Simulation summary

formula; space group; system; functional; remark; result
cubic Hf₄C₃O; Pm-3m; -; DFT (r2SCAN); -; "mass per unit volume 12.99 g/cc; formation energy ΔEcp relative to the most competing phases 69 meV atom⁻¹; cohesive energy per atom 7.89 eV/atom; DOS(EF) 0.21 per eV per atom"
tetragonal Lu₂P₃N₇(101) surface; P-42₁m; -; DFT (r2SCAN); -; ionisation energy 5.02 eV
rhombohedral AmY₃Ge₃; R3c; -; DFT (r2SCAN); -; average volume per atom 25.1 Å³ per atom
Ta3Co2Au2; I4/mmm; -; DFT (r2SCAN); -; "mass per unit volume 15.87 g/cc; formation energy ΔEcp relative to the most competing phases 35 meV atom⁻¹; cohesive energy per atom 5.86 eV/atom; DOS(EF) 0.53 per eV per atom"
trigonal HfC₃(0001) surface; P-3; -; DFT (r2SCAN); -; surface formation energy 0.06 J/m2
cubic AuPdCa₂(110) surface; Fm-3m; sites: 2; the study of adsorption in the RPA (on RPBE's orbitals and structures); -; "RPA energy of H at the top site relative to its most stable non-top site 0.19 eV; RPA energy of atop CO relative to its most stable non-atop site 0.00 eV"
cubic Zn₇PdRu₈Sb₈(111) surface; Fm-3m; -; DFT (r2SCAN); -; r2SCAN molecular adsorption energy of H₂ -0.16 eV
triclinic Li₅K₂₇Si₃₂; P1; -; the study of doping limits (r2SCAN, against HSE06's band edges); -; "p-type dopability limit above the valence band edge 0.82 eV; n-type doping limit below the conduction band minimum 0.60 eV; minimum of the electron and hole doping limits 0.60 eV"
luzonite-type Ga₃InAs₄; -; -; DFT (r2SCAN); -; "shear modulus 41 GPa; Young modulus 102 GPa"
LiGeSeS; P21/c; -; r2SCAN+D4; -; average volume per atom 23.1 Å³ per atom
cubic Laves phase Os₂La; -; -; r2SCAN+rVV10; -; "mass per unit volume 15.14 g/cc; cohesive energy per atom 7.15 eV/atom; DOS(EF) 1.058 per eV per atom"
trigonal SnPbTa₂Zr₂C₃(0001) surface; P3m1; -; DFT (r2SCAN); -; surface formation energy 0.35 J/m2
MnP-type NiSi; Pnma; -; DFT (PBEsol); -; "resistivity–mean free path product 12.8 10⁻¹⁶ Ω m²; resistivity × electron MFP, best axis 10.9 10⁻¹⁶ Ω m²; resistivity scaling figure of merit ρ0 × λ (worst axis) 15.3 10⁻¹⁶ Ω m²; current spin polarization (I_maj − I_min)/(I_maj + I_min) 0.00 %"
monoclinic Ca₂SrN₂; C2/m; -; DFT (r2SCAN); -; "mass per unit volume 3.23 g/cc; formation energy ΔEcp relative to the most competing phases 33 meV atom⁻¹; cohesive energy per atom 3.94 eV/atom"
orthorhombic Sn₂SiSe₄(210) surface; Pnma; -; DFT (r2SCAN); -; surface formation energy 0.13 J/m2
tetragonal CuAc₂O₄; I4/mmm; -; DFT (r2SCAN); -; "shear modulus 64 GPa; Young modulus 166 GPa"
AlW2O6; P42/mnm; -; DFT (r2SCAN); -; "mass per unit volume 8.82 g/cc; cohesive energy per atom 6.55 eV/atom"
monoclinic Ba₂Ge₃SiO₁₀; Pc; -; hybrid DFT (HSE06); -; net spin moment 0.00 Bohr magnetons per atom
NiPd5; P4/nmm; -; DFT (r2SCAN); -; bulk modulus B 187 GPa
hexagonal FeVB₆; P6₃/mmc; -; DFT (r2SCAN); -; "mass per unit volume 4.30 g/cc; formation energy ΔEcp relative to the most competing phases 200 meV atom⁻¹; cohesive energy per atom 5.97 eV/atom; DOS(EF) 0.20 per eV per atom"
tetragonal Pt₂Co₂N; I4/mmm; double counting: fixed, kelvin: 600; r2SCAN+DMFT at 600 K with a fixed double counting; -; magnetic-ion character at the poorer band edge in DMFT, set to 0 if gapless or if a wide band determines the gap 0.00 %
La5Au2Bi3Sb2; P-3m1; -; r2SCAN+D4; -; enthalpy of formation -1.18 eV/atom
trigonal Ti₃₅N₃₆; P-31m; -; DFT (r2SCAN); -; "shear modulus 201 GPa; Young modulus 490 GPa"
tetragonal PtNiFe₂; I4/mmm; -; DFT (r2SCAN); -; "mass per unit volume 12.07 g/cc; cohesive energy per atom 5.16 eV/atom; DOS(EF) 0.607 per eV per atom"
orthorhombic Sm₄Sr₅K₃AsS₁₁; Pmma; -; r2SCAN+rVV10; 4f moments left out; net spin moment 0.00 Bohr magnetons per atom
triclinic Mg₅Sb₄O₁₅; P1; -; hybrid DFT (HSE06); -; computed minimum direct energy gap 2.94 eV
Sc12Co2OsSnSi2; P-6; -; DFT (r2SCAN); -; "mass per unit volume 4.68 g/cc; formation energy ΔEcp relative to the most competing phases 118 meV atom⁻¹; cohesive energy per atom 4.76 eV/atom; DOS(EF) 0.53 per eV per atom"
tetragonal AlBeMg₁₄; P4/mmm; -; DFT (r2SCAN); -; "shear modulus 18 GPa; Young modulus 47 GPa"
rhombohedral NiHfAs; R3m; compare: structure; RPBE; -; "GGA-RPBE atomic volume 16.46 Å³ per atom; formation energy computed using the RPBE functional -0.664 eV/atom"
rhombohedral AgLaO₂; R-3m; -; DFT (r2SCAN); -; net spin moment 0.00 Bohr magnetons per atom
triclinic SnPdF₈; P-1; -; r2SCAN+rVV10; -; bulk modulus B 34 GPa
PbHfO3; R3c; (01-15) surface; r2SCAN+rVV10; -; surface formation energy 1.43 J/m2